First-principles data

compound	symmetry	system	method	result
Cs₅Fe₃O₆	#122	-	PBE+U	maximum atom-resolved spin moment 4.110 μ_B
HfZrSi2	Pmc21	-0.8% biaxial strain in the (010) plane	GGA-PBE	density of states within about 0.2 eV of the Fermi energy 0.251 states/eV per atom; energy relative to the unstrained structure 2.225 meV per atom; average in-plane stress (σ_xx + σ_yy)/2 (tensile > 0) -2.561 GPa